HSE run on β-silicon nitride, H–P complex (H_i–P_Si), charge +1, spin 1/2, about C1 symmetry, nucleus: N with 3 Si at 1.73 to 1.75 Å, 2.41 Å from the atom with the most spin (remark: this charge is never the stable one) finished: net p spin on the atom (in its PAW sphere) = 0.033 electrons
HSE run on non-crystalline In–Ga–Zn oxide with [In]:[Ga]:[Zn] = 5:1:3, O vacancy (charge +1; the missing O was bonded to 3 In and 1 Zn; nearest metals Zn at 1.8 Å, In at 2.1 Å, In at 2.2 Å, In at 2.8 Å and Zn at 3.0 Å) (remark: not checked against measurements; a learned potential made the glass; it may ionize in a larger cell) finished: energy relative to the mean of the two neighbouring charge states (positive if this form is never stable) = 0.69 eV
r²SCAN+rVV10 in VASP run on a 4-atom Au cluster on monolayer WS2, lowest form found, unreacted with the surface (remark: this method missed its lab check) finished: binding energy per atom against free atoms (positive if bound) = 2.26 eV
transition-state theory on optB88-vdW//r²SCAN+rVV10 run on bare W(110) slab, reaction Hf(OtBu)4 → C16H35HfO4* + H* (by C-H scission; Hf(OtBu)4 = tetrakis(tert-butoxo)hafnium) at a full inhibitor layer of ethanol (bound by EtOH → C2H5O* + ½ H2; 6.7 per nm²), surface cell area 1.48 nm², p = 10 Pa (remark: not checked against measurements; a product has no bond to the surface, and might desorb; an unconfirmed saddle; assumes that the H is carried off; with estimated vibrations) finished: log10 of the net rate per site in s⁻¹, ignoring competing reactions (150 °C) = -25.5, log10 of the net rate per site in s⁻¹, ignoring competing reactions (250 °C) = -22.1, log10 of the net rate per site in s⁻¹, ignoring competing reactions (350 °C) = -19.7
HSE run on wurtzite indium nitride in P63mc, F at the N position (F_N) finished: distance from the F atom to its nearest neighbour, In (charge +2) = 2.41 Å, displacement of the F atom from the lattice site (charge +2) = 0.01 Å
B2GP-PLYP-D3(BJ)//ωB97X-D3(BJ) run on gas-phase dissociative ionization e⁻ + Hmmp → (CH3)2COH + CH2OMe⁺ + 2 e⁻, parent molecule: 1-methoxy-2-methyl-2-propanol (remark: this method's mean absolute error is over its lab check's limit) finished: thermochemical threshold energy at 0 K = 10.38 eV
r²SCAN run on Σ3 [1-10] (11-1)/(-1-15) ATGB in rocksalt ZrN (remark: not checked against measurements; a lower structure may exist) finished: work of separation to the crystal's plain, relaxed faces = 2.78 J/m²
r²SCAN run on non-crystalline In–Ga–Zn oxide with [In]:[Ga]:[Zn] = 1:1:4, O atom (bonded to 2 In and 2 Zn; 3.24 Å from the defect) at interstitial H (charge +1; as a hydroxyl; nearest metals Zn at 2.4 Å, Ga at 2.5 Å, Zn at 2.7 Å, Zn at 2.7 Å and Zn at 2.7 Å) (remark: not checked against measurements; a learned potential made the glass; includes a lasting rearrangement of the glass; without the cell's charged background, about 0.2 eV higher per unit of positive charge; with the core hole its sign may differ) finished: initial-state O 1s binding-energy shift (relative to its element's mean in the defect-free film) = -0.02 eV, initial-state O 1s binding-energy shift (relative to the same atom without the defect) = 0.01 eV
r²SCAN+rVV10 run on a free-standing (001) film of 6 cation layers cut from tetragonal (P42/nmc) Hf0.5Zr0.5O2, indexed on a 3.6 × 3.6 × 5.2 Å cell, Hf and Zr in alternate planes, with 3 H2O taken up on each face per 26 Å² cell (remark: not checked against measurements; the film left that phase as it relaxed, and what it became depends on the search; some molecules are loosely bound and turn easily; sensitive to the arrangement of H; the k-mesh can miss a band edge) finished: ionisation energy (mean of both faces) = 6.51 eV, electron affinity (mean of both faces) = 1.99 eV, calculated band gap (counting any surface states) = 4.52 eV
r²SCAN ΔSCF on r²SCAN+rVV10 geometries run on NiSi(010) (clean surface, Pnma indexing, b = shortest axis), surface Ni atom (bonded to 4 Si, and to C of the adsorbate; 0.3 Å above the adsorbate-free surface's top heavy atom) beside reacted Ni(CO)4 (split into C3NiO3 (on Ni and Si) and CO (on Ni)), θ = 0.89 nm⁻² (remark: its lab check passed, but had no case like this; the thin slab distorts; the surface is metastable, as it has a lower form; its calibration, in a metal, may not carry over; other products may be lower) finished: core-level Ni 2p3/2 binding energy (from the Fermi level, calibrated to one measured line) = 853.66 eV
DD-PBE0 run on low-density a-InGaZnO4 containing one V_O, ρ = 4.75 g cm⁻³, simulation cell of 168 atoms, sample ID 4 (remark: a learned potential made the glass; not checked against measurements; corrected for the glass's own relaxation) finished: long-range migration barrier from the deepest site (charge +2) = 1.59 eV
r²SCAN+rVV10//rev-vdW-DF2 run on the reaction Mo(PF3)2* → Mo(PF3)* + PF3* on Si-terminated hexagonal MoSi2(10-11) (remark: the same calculation in rev-vdW-DF2 missed its lab check; only an estimate, as no saddle converged) finished: activation barrier from the adsorbed reactant = 1.55 eV
HSE run on baddeleyite (zirconia), O-site vacancy (V_O), charge -1, spin 1/2, on the O site with 4 Zr at a mean 2.21 Å, about C1 symmetry, nucleus: Zr with 6 O at 2.10 to 2.29 Å, with the most spin (remark: hardly checked against measurements for such a metal; much of the isotropic part may be the PAW potential's error; the isotropic part is numerically unsure by about 3 MHz; the orbital term is left out, and may be large; the isotropic part lacks core polarization) finished: principal ⁹¹Zr hyperfine value (smallest in size) = 14.8 MHz, principal ⁹¹Zr hyperfine value (middle in size) = 33.6 MHz, principal ⁹¹Zr hyperfine value (largest in size) = 47.1 MHz
rev-vdW-DF2//r²SCAN+rVV10 run on amorphous SiO2 slab terminated by 4.1 F per nm², Mo(CO)6 adsorbed, 1.45 nm² supercell (remark: not checked against measurements; one patch of a glass that a learned potential made; the slab has a lower form) finished: molecular adsorption energy (negative if bound) = -0.51 eV
HSE06 on r²SCAN+rVV10 geometries run on Ca-substituted polar orthorhombic Hf0.5Zr0.5O2 with Ca on 3.12% of cation sites and 1.56% of the O sites vacant to compensate it, (111) epitaxial film, +3% biaxial strain, alloy modeled by one Zr16Hf15CaO63 SQS (remark: not checked against measurements) finished: calculated band gap (counting any defect levels) = 5.16 eV
ωB97X-D3(BJ) run on the transition state of the gas-phase protolysis NbF5 + CH3CH(CH3)OH → Nb(CH3CH(CH3)O)F4 + HF, singlet path finished: magnitude of the imaginary frequency = 438 cm-1, total Hirshfeld charge on the first reactant's atoms = -0.09 e